First-principles data

At the r2SCAN+rVV10 level, a substitutional Pt impurity at the Ta site in tantalum(IV) sulfide (R-3m) (with 25% platinum) shows a density of states N(E) averaged over approximately EF ± 0.4 eV of 0.380 states/eV per atom.
According to r2SCAN+D3(BJ), neutral Ti on the Sn site in SnTi2 (I4/mmm) (tin-rich, 27 atoms/cell) has an energy of formation of 1.5 eV.
According to r²SCAN, the (10-11) face of Pt3Te2 (R32) (film thickness 14.1 Å) has a specific surface energy of 0.6 J/m^2.
According to r2SCAN+rVV10, N2PSbTi4 (P-6m2) has a density of states N(E) averaged over approximately EF ± 0.4 eV of 0.517 states/eV per atom.
At the r²SCAN level, CMo3N3Ta (P3m1) shows a lattice parameter along the a axis of 2.882 Å and a lattice parameter c of 11.49 Å.
At the r²SCAN level, YCd7Se8 (Fmm2) (close pair) shows a density of states N(E) averaged over approximately EF ± 0.4 eV of 0.145 states/eV per atom.
At the mBEEF level, the (100) face of Hg2STe2Zn (I-4m2) (film thickness 4.3 Å) shows an ionisation energy of 5.4 eV.
At the r2SCAN+SOC level, a neutral Sc interstitial in Sc5In2Al (I4/mmm) (32-atom cell) shows a density of states N(E) averaged over approximately EF ± 0.4 eV of 1.024 states/eV per atom.
According to mBEEF, a (100) thin film of MoNb8V2 (roughly 8 angstroms thick, using the ordered phase's crystallographic axes, outermost vanadium atoms replaced by tungsten) (remark: doubtful) has a density of states N(E) averaged over approximately EF ± 0.2 eV of 0.932 states/eV per atom.
According to HSE06, a substitutional P impurity at the O site (next to 1 Zn) in O3Sr2Zn (Immm) (1 in every 15 substituted) has a lattice parameter along the a axis of 3.538 Å, a cell parameter along the b axis of 4.103 Å, a lattice parameter c of 13.09 Å, a mean dopant–nearest-neighbour distance of 2.175 Å and a change in average atomic volume of 6.006 %.
According to MACE-MPA-0 (machine-learned potential), the (110) face of PtV (P4/mmm) (film thickness 9.4 Å) has a specific surface energy of 2.5 J/m^2.
At the HSE06+D3(BJ) level, the neutral Se vacancy (site 5 of 8) in Se8SnTaTi2 (P3m1) (36-atom supercell) shows a density of states N(E) averaged over approximately EF ± 0.4 eV of 0.217 states/eV per atom.